B-site vanadium in BN (F-43m, #216) was studied in HSE06 hybrid DFT (remark: this method missed its lab check), where its lower limit of the stable charge states equals -1 e.
Within HSE06 on r2SCAN geometries, substitutional S on the N site at a pure-edge threading dislocation (b = a) in GaN (P63mc, #186) (Burgers vector 1/3⟨11-20⟩, line along [0001], glide plane (1-100), core structure: 8 ring, one defect per 10.4 Å of line) (remark: the same calculation in r2SCAN missed its lab check in Si; the clean core has a lower form, which was corrected for; the core shifts or is rebuilt, so it depends on the defects' spacing) is found to have a dislocation binding energy for a Fermi level 0.65 eV above the valence band maximum, positive if attractive of 2.02 eV and a dislocation binding energy for a Fermi level 2.84 eV above the valence band maximum, positive if attractive of 3.47 eV.
the reaction Si3H8* → SiH3SiH2* + SiH3* on Si-terminated NiSi2(111) precovered with 5.2 CH2CHCH2 per nm² (lateral cell area: 1.15 nm²) was studied in RPBE//rev-vdW-DF2 (remark: not checked against measurements; the surface itself rearranges; the layer rearranges into a higher form than its reference, and a lower one may exist; the layer has a lower arrangement that the search missed; the search may have missed a lower arrangement of the layer), where its reaction energy at infinite separation of the adsorbed species equals 1.47 eV.
Within HSE06 on r2SCAN+rVV10 geometries, ZrO2 in the tetragonal P42/nmc structure with Ga replacing 12.5% of the cations, charge-balanced by vacancies on 3.12% of the O sites (-2% biaxial strain relative to the polar phase's (111) plane, lowest-energy orientation for this phase, one Zr28Ga4O62 SQS cell) (remark: the same calculation in r2SCAN+rVV10 missed its lab check; the monoclinic phase is strongly distorted; the tetragonal cell is distorted, and is tetragonal only on average) is found to have a relative energy ΔE (vs. monoclinic film) of -29.5 meV per formula unit.
Within rev-vdW-DF2, the band of the C-H stretch of CH2 bonded to C and N (the lower in wavenumber of 2 such; one mode per cell) at the reacting site before the step O-Hf(NEtMe)(OH)2* + H2O → O-Hf(OH)3* + HNEtMe (earlier: Hf(NEtMe)4 binds at O-H and loses NEtMe as HNEtMe, then H2O replaces the grafted group's NEtMe with OH, releasing HNEtMe (twice)) on α-cristobalite SiO2(101) surface with 4.9 single silanol groups per nm² (A_cell = 1.6 nm²) is found to have an avg. bond length (stretching bonds) of 1.110 Å.
Within r2SCAN meta-GGA, a Ga atom (bonded to 4 O; 3.68 Å from the defect) at an O vacancy with one H 2.4 Å away (charge -1; as H on metal; the missing O was bonded to 2 In, 1 Ga and 1 Zn; the metals nearest to the vacant site are In at 1.7 Å, Ga at 1.9 Å, Zn at 2.3 Å, In at 2.6 Å and Zn at 3.4 Å) in amorphous In-Ga-Zn oxide (In:Ga:Zn = 1:3:6) (remark: not checked against measurements; a learned potential made the glass; it may ionize in a larger cell; metals trap two of the electrons, and in HSE06 such forms are almost never as stable as charge +1; without the cell's charged background, about 0.2 eV higher per unit of positive charge; with the core hole its sign may differ) is found to have an initial-state gallium 1s core-electron binding energy minus its mean value in the film without defects of -0.05 eV and an initial-state contribution to the Ga 1s binding energy shift, referenced to the same atom with no defect present of -0.48 eV.
Within harmonic transition-state theory on r2SCAN+rVV10//rev-vdW-DF2, the reaction Cu(hfac)(vtms)* → Cu(CF3C(O)CC(CF3)O)(vtms)* + H* on Al-terminated θ-CuAl2(001) precovered with 1.6 CH3CH(CH2)CH3 per nm² (1.83 nm² cell, hfac: hexafluoroacetylacetonate, vtms: vinyltrimethylsilane, SiC5H12) (remark: the same calculation in rev-vdW-DF2 missed its lab check on clean surfaces' barriers; the layer has a lower arrangement that the search missed; may be too fast, as any rise to the separated fragments isn't counted) is found to have a lg(k_fwd/s⁻¹) at 200 °C of -10.8, a lg(k_fwd/s⁻¹) at 300 °C of -6.6, a lg(k_fwd/s⁻¹) at 400 °C of -3.6 and a common logarithm of the reaction probability per surface collision from the gas phase at 300 °C, layer blocking not included of 0.0.
Within r2SCAN+rVV10//rev-vdW-DF2, atomic H adsorbed on Ru(0001) precovered with 1.9 hfac per nm² (1.59 nm² cell, hfac: hexafluoroacetylacetonate) (remark: the same calculation in rev-vdW-DF2 missed its lab check on clean surfaces) is found to have a formation energy relative to H2(g) of -0.79 eV.
A Si_Y center in cubic Y2O3 (Ia-3, #206) (charge +2, C1 but nearly C2 symmetry, local vibrational mode: the 4th highest of 4, mostly of atoms other than the defect's Si) was studied in r2SCAN meta-GGA (remark: its lab check passed, but had no case like this), where its harmonic vibrational frequency equals 735 cm^-1 and its wavenumber ν̃ in the harmonic approximation (Si-30 replacing Si-28 on the defect's Si site) equals 732 cm^-1.
Within HSE06 (partly with r2SCAN force constants) + T-matrix and Boltzmann transport, Cr on Sn's site in rutile SnO2 (P42/mnm) (neutral, 2 unpaired electrons, 1e20 defects/cm³, averaged over directions) (remark: the same calculation in r2SCAN missed its lab check; leaves out scattering by the defect's spin or reorientation) is found to have a κ_lat at 300 K with the defects modeled as pure mass disorder of 43.0 W m-1 K-1 and a κ_lat at 300 K with the defect modeled as a pure force-constant perturbation of 41.9 W m-1 K-1.
Rh diffusion via vacancies in AlRu (Pm-3m, #221) (Al-site species + V_Al pair, chemical-potential range cut off by elemental precipitation or spontaneous vacancies, stability against other compounds not imposed) was studied in PBEsol on r2SCAN geometries (remark: the same calculation in r2SCAN missed its lab check; a lower, disordered structure isn't counted; an upper bound; the vacancy wasn't relaxed in its final electronic state; diffusion in real samples may be far faster), where its Ru-rich activation energy for diffusion via equilibrium vacancies equals 5.60 eV and its Al-rich activation energy for diffusion via equilibrium vacancies equals 6.86 eV.
Within HISS, substitutional carbon on the oxygen site with additional hydrogen in the vicinity of the amorphous Al2O3/bixbyite In2O3(001) interface (0.4 Å from interface 1 on the amorphous Al2O3 side) (remark: one site in one model; a metastable level in HSE06; the passivant doesn't stay bonded at the defect; includes a wider rearrangement of the stack; an unsure charge correction; its depth differs with its charge; the same calculation in HSE06 missed its lab check) is found to have a thermodynamic charge transition level ε(+6/+5) above the valence-band maximum of bixbyite In2O3 of 1.13 eV.
layered hexagonal Zn0.67Mg0.33O (layers constrained to be planar) doped with 8.33% Li on the cation sublattice and charge-compensated by 4.17% vacancies on the O sublattice (σ = 0, single SQS configuration, Zn28Mg16Li4O46) was studied in r2SCAN meta-GGA (remark: not checked against measurements), where its unit-cell dimension a equals 3.459 Å and its c equals 4.321 Å.
Within BEEF-vdW on rescaled rev-vdW-DF2 geometries, the Si-terminated ZrSi2(021) slab with one Ga atom substituted for Si in its uppermost atomic plane (c shortest, b longest axis (c < a < b)) (remark: the same calculation in rev-vdW-DF2 missed its lab check on pure metals) is found to have a ΔE_sub (Ga from GaH3(g) − 3/2 H2(g), Si to Si(s)) of -1.31 eV and an impurity segregation energy, E(this site) − E(same site type 5.6 Å deep) of -0.29 eV.
the gas-phase dissociative electron attachment e⁻ + YH(NEtMe)2 → Y(NEtMe)2 + H⁻ was studied in PBE0-D3(BJ)//ωB97X-D3(BJ) (remark: not checked against measurements), where its thermodynamic threshold energy at 0 K equals 2.34 eV.
Within r2SCAN meta-GGA, the Si_La–N_O complex in hexagonal La2O3 (charge 0, at a 4-fold site of O, C1 but nearly Cs symmetry, local vibrational mode: the highest of 5, mainly a stretch of Si-N) (remark: its lab check passed, but had no case like this) is found to have a Δω_harm (²⁸Si→³⁰Si at defect Si) of -9.3 cm^-1 and a harmonic wavenumber shift Δν for ¹⁵N-for-¹⁴N substitution at the defect's nitrogen atom of -18.0 cm^-1.
Within HSE06-D3(BJ)//r2SCAN+rVV10, the reaction Al* + 3 F* + 2 NH3(g) → Al vacancy + AlF(NH2)2(g) + 2 HF(g) at a top Al atom (originally bonded to 6 F) on α-AlF3(01-12) at its sixfold site (1.92 nm² cell) (remark: r2SCAN+rVV10 missed its lab check on which materials etch) is found to have an energy of the overall reaction per atom removed of 7.06 eV.
Within r2SCAN meta-GGA, an O atom (bonded to 2 In and 1 Ga; 3.54 Å from the defect) at interstitial H (charge -1; as H on metal; nearest metals In at 1.9 Å, In at 1.9 Å, Ga at 3.2 Å, Ga at 3.3 Å and Ga at 3.3 Å) in amorphous oxide with a metal composition of In:Ga:Zn = 3:1:1 (remark: such values missed their lab check; a learned potential made the glass; usually not the lowest form at this charge) is found to have a C_Q(¹⁷O) of 5.19 MHz and an EFG tensor asymmetry of 0.14.
The reaction O-H* + AlMe2(OiPr) → O-AlMe(OiPr)* + CH4 (first ligand exchange) on hydroxylated monoclinic ZrO2(-111) with 2.3 singly coordinated (terminal) OH, 2.3 bridging OH and 2.3 H2O per nm² (lateral cell area of 1.33 nm²) was studied in r2SCAN+rVV10, where its Al–O distance for the bond formed in the reaction, in the product equals 1.84 Å.
Within LAK on r2SCAN geometries, an H atom (neighbours Zn at 1.70 Å (which has 3 O), Zn at 1.73 Å (3 O), Zn at 2.21 Å (4 O); nearest O at 2.60 and 2.62 Å) at an O vacancy holding one H (charge -1; as H on metal; the missing O was bonded to 1 In, 1 Ga and 2 Zn; nearest metals Ga at 1.7 Å, Zn at 1.9 Å, In at 2.1 Å, Zn at 2.2 Å and Zn at 3.4 Å) in amorphous InGaZnO4 cooled from the melt at 270 K/ps (remark: such values missed their lab check, which had only other elements; a learned potential made the glass; metals trap two of the electrons, and in HSE06 such forms are almost never as stable as charge +1) is found to have a NQCC C_Q for ²H of 0.064 MHz and an EFG tensor asymmetry of 0.06.
The F_i–B_Ge complex in zincblende SiGe (F-43m, #216) (an ordered alloy, charge -1, spin 1/2, about Cs symmetry, nucleus: Ge with 1 F at 2.24 Å and 3 Si at 2.35 to 2.36 Å, with the most spin) was studied in DD-PBE0 on HSE06 geometries (remark: this charge is never the stable one; probably depends on the cell's size; the isotropic part lacks core polarization), where its ⁷³Ge Fermi contact hyperfine interaction equals -57.5 MHz and its uniaxial part (A∥ − A_iso)/2 of the Ge-73 hyperfine tensor equals -14.1 MHz.
a 4-layer stack of GaSe in AbbA BccB CbbC BccB stacking (sites lettered from the bottom, anions in capitals) was studied in rev-vdW-DF2 with spin-orbit coupling (remark: not checked against measurements), where its atom-averaged electrostatic potential of layer 2 minus that of layer 1 (counting from the bottom) equals -13.7 mV, its atom-averaged electrostatic potential of layer 3 minus that of layer 2 (counting from the bottom) equals -0.3 mV and its atom-averaged electrostatic potential of layer 4 minus that of layer 3 (counting from the bottom) equals -11.5 mV.
An O atom (bonded to 3 In; 3.38 Å from the defect) at an O vacancy holding one H (charge -1; as H on metal; the missing O was bonded to 2 In and 2 Ga; nearest metals Ga at 1.8 Å, In at 2.3 Å, In at 2.6 Å, Ga at 3.4 Å and Ga at 3.5 Å) in In-Ga-O in the amorphous phase (In:Ga at. ratio 3:1) was studied in HSE06 on r2SCAN geometries (remark: such values missed their lab check; a learned potential made the glass; the structure isn't a minimum in HSE06; it may ionize in a larger cell; metals trap two of the electrons, and in HSE06 such forms are almost never as stable as charge +1; includes a lasting rearrangement of the glass), where its C_Q(¹⁷O) equals 4.81 MHz.
Within r2SCAN meta-GGA, an In atom (bonded to 6 O; 3.60 Å from the defect) at an O vacancy (charge +2; the missing O was bonded to 2 In, 1 Ga and 1 Zn; nearest metals In at 2.1 Å, Ga at 2.2 Å, In at 2.3 Å, Zn at 2.6 Å and In at 3.2 Å) in amorphous oxide with a metal composition of In:Ga:Zn = 2:3:1 (remark: such values missed their lab check, which had only other elements; a learned potential made the glass) is found to have a QCC C_Q for In-115 of -121 MHz and an EFG tensor asymmetry of 0.33.